Simulation summary

According to HSE06 on r2SCAN geometries, an O atom (neighbours In at 2.14 Å (which has 3 O), In at 2.18 Å (5 O), In at 2.19 Å (6 O), In at 2.39 Å (6 O); 2.81 Å from the defect) at an O vacancy holding one H (charge 0; as H on metal; the missing O was bonded to 2 In and 2 Ga; nearest metals Ga at 1.9 Å, Ga at 2.1 Å, In at 2.2 Å, In at 2.6 Å and Ga at 3.4 Å) in amorphous indium-gallium oxide (2:1 In:Ga) (remark: not checked against measurements; a learned potential made the glass; the structure isn't a minimum in HSE06; it may ionize in a larger cell; this form is never the stable one in HSE06) has an isotropic ¹⁷O hyperfine coupling of -98.0 MHz, a principal ¹⁷O hyperfine value (smallest in size) of -82.0 MHz, a principal ¹⁷O hyperfine value (middle in size) of -82.0 MHz and a principal ¹⁷O hyperfine value (largest in size) of -129 MHz.

According to LAK on r2SCAN geometries, an O atom (neighbours Ga at 1.87 Å (which has 4 O), Ga at 1.90 Å (5 O), Ga at 1.91 Å (3 O); 4.31 Å from the defect) at an O vacancy holding one H (charge 0; as H on metal; the missing O was bonded to 2 Ga and 2 Zn; nearest metals Zn at 1.9 Å, Ga at 2.0 Å, Zn at 2.4 Å, Ga at 2.4 Å and Zn at 3.4 Å) in amorphous gallium-zinc oxide (2:1 Ga:Zn) (remark: not checked against measurements; a learned potential made the glass; it may ionize in a larger cell; this form is never the stable one in HSE06) has an isotropic ¹⁷O hyperfine coupling of -127 MHz, a principal ¹⁷O hyperfine value (smallest in size) of -113 MHz, a principal ¹⁷O hyperfine value (middle in size) of -113 MHz and a principal ¹⁷O hyperfine value (largest in size) of -154 MHz.